Calculated properties

DFT (PBEsol) gives Sr6SiO8 [Fm-3m] (remark: without LO-TO splitting) a highest Γ-point phonon frequency of 522 cm⁻¹. PET-OMat-S (machine-learned potential) gives Zn2SSe [I-42d] an average volume per atom of 22 A^3/atom.